| compound | system | functional | remark | z − z(top heavy atom of the adsorbate-free surface) [Å] |
|---|---|---|---|---|
| Si(100)-(2×1), with one F on each dimer atom | Cl atom (bonded to Al; Cl-Al 2.12 Å; one of 2 alike) of intact adsorbed AlCl3, coverage 0.85 per nm² | r²SCAN+rVV10 | at best metastable, as a reacted form is lower | 0.1 |